Simulation summary

GeAsSe, substitutional Te impurity at the As site (TeAs) in a sheet, 1 in 12
functional: DFT-r2SCAN
remark: doubtful
work function φ: 4.00 eV

PtSnMoS₆ (space group P312, No. 149), two-dimensional structure, 3 layers
functional: r2SCAN+rVV10
remark: doubtful: the cells may differ in a second way, such as a distortion that only some of them made, so their differences needn't come from the stated change
E_vac − E_VBM: 5.94 eV